{"formula": "RhAl (rhodium aluminide)", "sg": "Pm-3m", "case": "vacancy-assisted lithium migration, substitutional on the Al site, paired with V_Al", "xc": "RPBE on r²SCAN geometries", "remark": "not checked against measurements; activation energies built on it missed their lab check", "barrier to long-range 3D migration [eV]": 2.01, "highest saddle-point energy for solute jumps, relative to the most stable solute–vacancy pair [eV]": 1.59}
{"formula": "MoP", "sg": "P-6m2", "case": "Si migration by the vacancy mechanism, on P's site, paired with a vacancy of P", "xc": "RPBE on r²SCAN geometries", "remark": "not checked against measurements; activation energies built on it missed their lab check", "barrier to migration parallel to the (001) plane [eV]": 1.83, "upper limit on the migration energy for diffusion in all three dimensions [eV]": 4.07, "highest saddle-point energy for solute jumps, relative to the most stable solute–vacancy pair [eV]": 1.49}
{"formula": "Ti5Si3", "sg": "P63/mcm", "case": "Nb migration by the vacancy mechanism, on Ti's site, paired with a vacancy of Ti", "xc": "r2SCAN", "remark": "not checked against measurements; activation energies built on it missed their lab check", "Em along [001] [eV]": 3.18, "upper limit on the migration energy for diffusion in all three dimensions [eV]": 3.78, "highest saddle-point energy for solute jumps, relative to the most stable solute–vacancy pair [eV]": 2.05}
{"formula": "diffusion of the pair of substitutional Ru and a vacancy on Al sites in bulk Al3Sc", "xc": "RPBE", "remark": "the same calculation in r2SCAN missed its lab check", "migration barrier Em [eV]": 1.83}
{"formula": "TiAl3 (titanium trialuminide)", "sg": "I4/mmm", "case": "vacancy-assisted molybdenum migration, begun from Mo on an Al site and an Al vacancy, lowest pair configuration with Mo relocated to an Ti site", "xc": "RPBE on r²SCAN geometries", "remark": "not checked against measurements; a lower, disordered structure isn't counted; an upper bound; activation energies built on it missed their lab check", "barrier to migration parallel to the (001) plane [eV]": 1.64, "upper limit on the migration energy for diffusion in all three dimensions [eV]": 2.00, "highest saddle-point energy for solute jumps, relative to the most stable solute–vacancy pair [eV]": 1.33}
{"formula": "diffusion of the interstitial O along the coincidence interface of Al3Sc(111) with Si-terminated 3C-SiC(111)", "case": "commensurate 4:13 interface supercell, rotated 13.9°, SiC strained 4.1%/4.1%", "xc": "RPBE", "remark": "the same calculation in r2SCAN missed its lab check; an idealized interface", "activation energy for migration along [10-1] [eV]": 1.57, "activation energy for migration along [-12-1] [eV]": 1.57, "lowest-direction migration energy relative to bulk [eV]": 1.05, "migration barrier in the easiest direction minus the bulk's, plus the segregation energy [eV]": -0.23}
{"formula": "diffusion of the pair of substitutional Mn and a vacancy on Al sites along the Σ5 (310)[001] symmetric tilt grain boundary in CsCl-type IrAl", "xc": "RPBE", "remark": "not checked against measurements; a path might leave an antisite behind", "activation energy for migration along [1-30] [eV]": 3.93, "lowest-direction migration energy relative to bulk [eV]": -1.68, "migration barrier in the easiest direction minus the bulk's, plus the segregation energy [eV]": -1.31}
{"formula": "Ti2N (dititanium nitride)", "sg": "P42/mnm", "case": "vacancy-assisted iridium migration, substitutional on the Ti site, paired with V_Ti", "xc": "PBEsol on r²SCAN geometries", "remark": "not checked against measurements; activation energies built on it missed their lab check", "barrier to migration parallel to the (001) plane [eV]": 2.40, "upper limit on the migration energy for diffusion in all three dimensions [eV]": 2.40, "highest saddle-point energy for solute jumps, relative to the most stable solute–vacancy pair [eV]": 2.40}
{"formula": "diffusion of the pair of substitutional Mg and a vacancy on Si sites in bulk C11b WSi2", "xc": "PBEsol", "remark": "not checked against measurements", "migration barrier Em [eV]": 0.82}
{"formula": "Hf (hafnium metal)", "sg": "P63/mmc", "case": "vacancy-assisted yttrium migration, substitutional on the Hf site, paired with V_Hf", "xc": "PBEsol on r²SCAN geometries", "remark": "not checked against measurements", "barrier to long-range 3D migration [eV]": 0.97, "highest saddle-point energy for solute jumps, relative to the most stable solute–vacancy pair [eV]": 0.42, "impurity–vacancy binding energy (positive if attractive) [eV]": 0.18}
{"formula": "TaN (tantalum mononitride)", "sg": "P-62m", "case": "molybdenum hopping between interstitial positions", "xc": "PBEsol on r²SCAN geometries", "remark": "not checked against measurements; a lower path may be missing", "barrier to migration parallel to the (001) plane [eV]": 1.96, "upper limit on the migration energy for diffusion in all three dimensions [eV]": 2.23}
{"formula": "ScAl", "sg": "Pm-3m", "case": "vacancy-assisted tin migration, begun from Sn on an Sc site and an Sc vacancy, lowest pair configuration with Sn relocated to an Al site", "xc": "PBEsol on r²SCAN geometries", "remark": "not checked against measurements; the whole cell distorts, so it may depend on the cell's size; an upper bound; activation energies built on it missed their lab check", "barrier to long-range 3D migration [eV]": 1.61, "highest saddle-point energy for solute jumps, relative to the most stable solute–vacancy pair [eV]": 1.40}